{"formula": "Sr2LaTaSe6", "sg": "R-3", "xc": "r2SCAN", "formation energy [eV/atom]": -1.71}
{"formula": "Ag₂AlInSe₆Zn₂", "sg": "P1", "xc": "HSE06", "formation energy [eV/atom]": -0.71}
{"formula": "SrAuCuSi2", "sg": "I-4m2", "xc": "optB88-vdW", "formation energy [eV/atom]": -0.43}
{"formula": "Mg5ZnO6", "sg": "P4/mmm", "xc": "MACE-MPA-0 (machine-learned potential)", "formation energy [eV/atom]": -2.60}